DFT results

DFT-r2SCAN run on BaCaH4 [P21/c, no. 14] finished: bulk modulus = 32 GPa
r²SCAN+rVV10 run on BaMg2N2 [P-3m1, no. 164] finished: bulk modulus = 94 GPa